aqueous [PtCl2(OH)2]²⁻, square planar, singlet; ωB97M-V/SMD//B3LYP-D4 with no outer waters; intrinsic atomic orbital partial charge on platinum 0.66 e; average Cl ligand charge (IAO) -0.66 e; mean IAO charge of the hydroxo ligands -0.67 e; highest IAO charge on any H atom 0.363 e